## alpha-TiPt
rVV10 results
μ_spin(Ti): 0.00 Bohr magnetons

## beta-MnS (F-43m)
PBEsol+U, on the crystal relaxed again in that, with a U of 3.9 eV on Mn results
maximum Gamma-point phonon wavenumber with the LO-TO correction: 343 1/cm
zone-centre longitudinal optic mode frequency: 343 1/cm

## zircon-type YCrO4
revPBE+D3 results
remark: D3 may have made this false
net spin moment: 0.2 Bohr magnetons per atom

## Fe3Al2Si3O12 garnet
vdW-DF2 results
calculated smallest direct band-gap energy E_g,dir: 0.20 eV

## cubic SrTiO3
BLYP results
remark: the highest of several
zone-centre longitudinal optic mode frequency: 709 1/cm

## rock-salt YbS
optB86b-vdW results
a-axis lattice constant: 5.521 angstrom
observed: a = 5.692 Å

## tetragonal PbTiO3 (P4mm)
revPBE results
remark: it relaxed far from the starting structure
a-axis lattice constant: 3.858 angstrom
c lattice constant: 4.955 angstrom
observed: a = 3.896, c = 4.144 Å (tetragonal perovskite, 298 K)

## Sr2Bi2O5 (Pnma)
r²SCAN0 results
average volume per atom: 19 A^3/atom